compound & space group & case & theory & average DOS within approximately ±0.4 eV of the Fermi level [states/eV per atom] \\
\hline
NbTaTiC₃ & I4mm, #107 & neutral tantalum monovacancy, periodic cell with 30 atoms & DFT-r2SCAN & 0.243 \\
Mo₂W₂Ge₃Si₅ & Pm, #6 & - & optB88-vdW & 0.166 \\
V6IrCo & Pm-3 & Ni substituting for Co, 1 in 4 & DFT-PBEsol & 0.930 \\
AgCoGe₂ & Pmc2₁, #26 & - & DFT-PBE & 0.449 \\